Computed values

We ran r²SCAN on a thin (100)-oriented layer of Hf2Co2In (approximately 7 Å thick, indexed in the unit cell of the ordered structure) and found that its electron work function is 3.8 eV. When the (110) V3Ru surface in Fm-3m, #225 (8.4-Å-thick slab) is calculated with HISS, the electron work function is 4.9 eV. When the (010) Pb6Se5Te surface in C2/m, #12 (6.5-Å-thick slab) is calculated with LDA, the electron work function is 4.5 eV. When the (100) Sc4Ge2O surface in I4/mmm, #139 (4.1-Å-thick slab) is calculated with r²SCAN, the electron work function is 3.0 eV. We ran PBEsol on a thin (001)-oriented layer of Sc5Bi4Se (thickness ≈ 15 Å, indices referred to the ordered cell, As substituted for the outermost Bi) and found that its electron work function is 3.7 eV. When a thin (10-10)-oriented layer of La3Pt2NiSn3 (thickness ≈ 13 Å, indices referred to the ordered cell, Y substituted for the outermost La) is calculated with r²SCAN, the electron work function is 3.4 eV. We ran HSE06+D3(BJ) on a 2D slab of NbTe2 in P6_3/mmc, #194 (1L) and found that its electron work function is 4.7 eV. When a (101) film of Pd4Si (about 9 Å thick, with Pt for the outermost Pd) is calculated with HSEsol, the electron work function is 5.2 eV.